1. NbN (niobium nitride) (Fm-3m), [111] tensile test at a constant confining pressure of 8 GPa, other stresses relaxed, stress and strain measured from the hydrostatically compressed state: r2SCAN (remark: in r2SCAN the structure is unstable, or nearly so, even before it's strained) bond distance r_Nb–N (bond with the largest elongation, ε_tensile = 37.5%) 2.381 Å, bond distance r_Nb–N (bond with the largest elongation, ε_tensile = 40%) 2.403 Å, bond distance r_Nb–N (bond with the largest elongation, ε_tensile = 42.5%) 2.424 Å, bond distance r_Nb–N (bond with the largest elongation, ε_tensile = 45%) 2.446 Å, bond distance r_Nb–N (bond with the largest elongation, ε_tensile = 47.5%) 2.468 Å, bond distance r_Nb–N (bond with the largest elongation, ε_tensile = 50%) 2.490 Å